According to optB86b-vdW on r²SCAN geometries, Ru_i migration in W in #223 (remark: not checked against measurements; activation energies built on it missed their lab check) has a 3D migration barrier of 0.58 eV.
At the PBEsol level, a vacant Al site on the Al-terminated (201) facet of Al8Mo3 in the C2/m structure (lowest-energy (1×1) reconstruction found, cell with β = 101°) (remark: the same calculation in r2SCAN missed its lab check on pure metals' adatoms; its lowest form is 3 × Al vacancy plus 2 × Al adatom; a lower form of the defect may exist; may depend on the cell's size; may not be converged with the cell's size; this form of the face wouldn't be stable in equilibrium) shows a migration barrier along [0-10] of 0.61 eV, a ΔE_mig (∥ [0-10], relative to lowest metastable state on path) of 0.51 eV and a relative saddle energy (path ∥ [0-10], unreconstructed defect taken as zero) of 0.38 eV.
According to PBEsol, the Al vacancy on Al/Zr-terminated CrB-type ZrAl(111) (ideal cut, lowest-energy termination) (remark: the same calculation in r2SCAN missed its lab check on pure metals' adatoms; the path runs obliquely to this direction) has a migration barrier along [10-1] of 1.64 eV, a Q_∥ (E_f + E_m) for diffusion parallel to [10-1], stoichiometric crystal at 300 °C of 2.44 eV, an energy barrier to migration at right angles to [10-1] of 1.64 eV and a sum of formation and migration energies for diffusion across [10-1], stoichiometric composition at 300 °C of 2.44 eV.
According to PBEsol, aluminum-on-hafnium-site plus hafnium monovacancy pair in AlHf in #63 (remark: the same calculation in r2SCAN missed its lab check on diffusion in compounds; its lowest form is Al vacancy plus 2 × Al on Hf's site; a lower path may exist) has a migration barrier along the a axis of 1.80 eV, an activation energy for diffusion along a (formation + migration), stoichiometric crystal at 300 °C of 5.55 eV, a migration barrier along the a axis relative to the lowest metastable state on the path of 1.65 eV, a migration barrier along b of 2.05 eV, an E_f + E_m for diffusion along [010], stoichiometric crystal at 300 °C of 5.80 eV and a saddle-point energy relative to the unreconstructed defect, along b of 1.90 eV.
According to PBEsol, interstitial Os in Al3Os2 in #139 (remark: the same calculation in r2SCAN missed its lab check on diffusion in compounds; its lowest form is Os on Al's site plus Al interstitial; a lower path may exist; uses lower magnetic states in which it wasn't relaxed) has a migration barrier in the basal plane of 0.60 eV, an E_a for diffusion in the a–b plane, formation energy included, stoichiometric material at 300 °C of 6.97 eV, an in-plane (basal) migration barrier E_m (reference: lowest metastable intermediate on the path) of 0.25 eV, an E_sp − E_unrec (⊥ c), saddle point minus unreconstructed defect of 0.23 eV, a migration energy along the c axis of 1.06 eV and an E_a of diffusion along [001], formation energy included, stoichiometric material at 300 °C of 7.43 eV.
According to r2SCAN, Au diffusion via vacancies in AlTiN2 in #141 (ordered alloy, substitutional on the N site, paired with a N vacancy) (remark: not checked against measurements; activation energies built on it missed their lab check) has a migration barrier within the (001) plane of 3.88 eV, an upper bound on the barrier to 3D long-range migration, E_m of 4.05 eV and a highest saddle-point energy for solute jumps, relative to the most stable solute–vacancy pair of 2.15 eV.
At the RPBE on r²SCAN geometries level, Ru diffusion via vacancies in Al2Cu in #140 (on the Al sublattice, in a pair with one Al vacancy) (remark: not checked against measurements; a lower resting form in this method isn't counted; an upper bound; activation energies built on it missed their lab check) shows a 3D migration barrier of 0.85 eV and a highest saddle-point energy for solute jumps, relative to the most stable solute–vacancy pair of 0.85 eV.
According to r2SCAN, Ga_i migration in NiSi in #62 (b is the shortest and c the longest lattice vector) (remark: not checked against measurements) has a migration energy along [010] of 1.35 eV, a migration barrier within the (100) plane of 1.72 eV, a 3D migration barrier of 1.86 eV and a formation energy of the highest transition state for Ga migration, referenced to bulk Ga of 4.08 eV.